Calculated properties

Task: estimate the DFT-HSE06 result for cubic TlBa2NbO6 (space group Fm-3m).
Answer: mean atomic volume 15 Å3/atom

Q: What does DFT-r2SCAN give for the (0001) hexagonal Y2ZrNb2B10 surface (space group P6mm)?
A: The surface formation energy is 2.7 J m-2.

Q: What does DFT-r2SCAN give for cubic Li6La3Bi3Te4O24 (space group I4_132)?
A: The ΔEf is -2.0 eV atom⁻¹.

Q: What does r2SCAN+D4 give for monoclinic ZrO(SeO3) (space group P2_1/m) (remark: without LO-TO splitting)?
A: The top zone-centre optical mode is 879 cm⁻¹.

Q: What does DD-RSH-CAM with spin-orbit coupling give for monoclinic ZnBe2Se3 (space group Cc)?
A: The calculated VBM–CBM gap is 3.8 eV.

Task: estimate the r2SCAN+U result for trigonal KBa7Fe2Ti3Nb3O24 (space group P3m1).
Answer: density 5.92 g/cm³ and formation energy with respect to competing phases 11 meV atom⁻¹

Q: What does DFT-r2SCAN give for monoclinic Ca2Si5N8 (space group Cc)?
A: The density is 3.07 g/cm³, the formation energy with respect to competing phases is -38 meV atom⁻¹ and the energy of cohesion is 5.80 eV atom⁻¹.

Q: What does r2SCAN+rVV10 give for Ba3CdTe5 (space group P63/m)?
A: The density is 5.99 g/cm³, the formation energy with respect to competing phases is 52 meV atom⁻¹ and the energy of cohesion is 3.76 eV atom⁻¹.

Q: What does DFT-r2SCAN give for cubic thallium monotelluride (space group Fm-3m)?
A: The bulk modulus is 37 GPa.

Q: What does G₀W₀@r2SCAN give for triclinic YPSe4 (space group P-1)?
A: The G0W0 Fermi surface complexity factor for electrons is 2.3, the smallest principal electron effective mass (G₀W₀) is 0.53 mₑ, the G0W0 electron effective mass along the heaviest direction is 2.70 mₑ, the assured Nv*K* for electrons from one-shot GW is 2.3 and the assured G0W0 electron DOS effective mass is 1.39 mₑ.

Q: What does DFT-r2SCAN give for the (010) surface of BaMg3GeN4 (space group Cm)?
A: The surface formation energy is 1.4 J m-2.

Task: estimate the DD-r2SCANH result for monoclinic Be6Al4Si8C11N4 (space group Cm).
Answer: DD-r2SCANH minimum direct gap minus fundamental gap 0.08 eV

Task: estimate the DFT-HSE06 result for orthorhombic Cs2(NO3)(N3) (space group Pmc2_1).
Answer: calculated VBM–CBM gap 3.8 eV

Q: What does Meep, on r2SCAN with the gap of HSE06 give for orthorhombic CaLaAgSeS2 (space group Pnma)?
A: The WGP extinction ratio at 248 nm is 56.4 dB and the wire grid polarizer transmission (248 nm) is 41 %.

Q: What does DFT-r2SCAN give for monoclinic Li5Cu3Hf2Ti2O12 (space group C2)?
A: The density is 5.64 g/cm³, the formation energy with respect to competing phases is 43 meV atom⁻¹ and the energy of cohesion is 5.73 eV atom⁻¹.

Q: What does r2SCAN+D4 give for the (100) surface of ZnS (space group Pnma)?
A: The ionisation energy is 6.6 eV.
In the lab, ZnS (phase not stated) shows an ionisation energy of 7.5 eV.